- OH-terminated α-cristobalite SiO2(101) with 4.9 single Si-OH groups per nm², band of the bend of OH bonded to Si (mixed with the Si-O stretch of OH bonded to Si; motion of the slab's own bonds; the higher in wavenumber of 2 such; one mode per cell) at the reacting site before the step O-MoCl4* + BEt3 → O-MoEtCl3* + BEt2Cl (earlier: MoCl5 binds at O-H and loses Cl as HCl), cell covering 1.6 square nanometres: r2SCAN+rVV10 (remark: such values missed their lab check in r2SCAN+rVV10) harmonic wavenumber 987 cm-1